{"compound": "SiO2 (amorphous, 4.1 surface OH per nm²)", "system": "C atom (in C12H14Hf; bonded to 3 C and Hf; one of 2 alike) of the adsorbed product of the step O-H* + O-Hf(MeCp)2(OMe)* → (O)2Hf(MeCp)2* + MeOH (earlier: Hf(MeCp)2Me(OMe) binds at O-H and loses Me as CH4), areal coverage of 0.69 per square nanometer", "method": "r²SCAN+rVV10", "remark": "one small patch, and a learned potential made the glass; the surface is metastable, as it has a lower form; the product may have lower forms", "shortest C–C bond length [angstrom]": 1.41, "maximum C–C bond length [angstrom]": 1.49, "C-Hf bond distance [angstrom]": 2.53, "height z (z = 0 at the top heavy atom of the adsorbate-free surface) [angstrom]": 0.6}
{"compound": "fluorinated wurtzite-phase ZnO(10-10) in a rearranged configuration carrying F, with O atoms replaced at an areal density of 0.7 nm⁻², each by 2 F", "system": "1.34 nm^2 surface supercell", "method": "RPBE//r²SCAN+rVV10", "remark": "a rebuilt layer, which a real surface needn't reach", "ΔE_vac vs. the unmodified surface (referenced to the potential deep in the slab) [eV]": -0.16}
{"compound": "gas-phase dissociative electron attachment e⁻ + AsH2(SMe) → AsH2⁻ + SMe", "method": "ωB97M-V//ωB97X-D3(BJ)", "remark": "not checked against measurements", "thermochemical threshold E_th(0 K) [eV]": 1.24}
{"compound": "the reaction cyclo[CH(Si)CHCHCHCH]* → (Cp)* + Si* on Ru/Si-terminated CsCl-type RuSi(110)", "method": "rev-vdW-DF2", "remark": "this method missed its lab check", "transition-state energy relative to the adsorbed reactant [eV]": 0.51}
{"compound": "•Si≡Si3 defect near the Si2N2O/Si(001) interface", "system": "1.0 Å into the Si from interface 2, total charge 0, reaction: Si• + H2 → Si-H + H", "method": "RPBE + transition-state theory with a kT/h prefactor", "remark": "one path at one site in one model; the released atom ends up bonded, not free; an end point may not be fully relaxed; the same calculation in HSE06 missed its lab check", "order of magnitude, log10(k/s⁻¹), of the forward rate with zero-point vibrational energy correction at 125 °C": 4.6, "order of magnitude, log10(k/s⁻¹), of the forward rate with zero-point vibrational energy correction at 400 °C": 8.2}
{"compound": "Ru(acac)2(CO)2 adsorbed on Ru(0001) precovered with 1.9 acac per nm²", "system": "1.59 nm² cell, acac: acetylacetonate", "method": "RPBE//rev-vdW-DF2", "remark": "the same calculation in rev-vdW-DF2 missed its lab check on clean surfaces", "adsorption energy ΔE_ads (exothermic negative) [eV]": 2.15, "adsorption energy difference from the bare surface (positive if weaker) [eV]": 1.62}
{"compound": "amorphous indium gallium zinc oxide with an atomic ratio of In:Ga:Zn = 1:1:4", "system": "O atom (bonded to 2 In, 1 Ga and 1 Zn at 1.88 to 2.34 Å), defect-free, melt-quenched sample 4", "method": "r²SCAN with semicore states", "remark": "such values missed their lab check; a learned potential made the glass", "C_Q(¹⁷O) [MHz]": 2.86}
{"compound": "H-capped silicon (100)-(2×1) surface, one H on each atom of the dimers", "system": "reaction Ru(tmm)(CO)3 → Ru(tmm)(CO)2* + CO (Ru(tmm)(CO)3 = tricarbonyl(trimethylenemethane)ruthenium) at a full inhibitor layer of butylphosphonic acid (bound by BuPO3H2 + H* → PC4H10O3* + H2; 5.1 per nm²), less one molecule per cell,, simulation cell cross-section 1.18 nm²", "method": "HSE06-D3(BJ)//r²SCAN+rVV10", "remark": "not checked against measurements; from a constrained structure, not a true saddle", "transition-state level, with the zero of energy at the separated reactants [eV]": 5.80, "activation barrier from the adsorbed state [eV]": 6.34, "ΔE_TS = E_TS(with inhibitor) − E_TS(without inhibitor), best site on each surface [eV]": 4.61}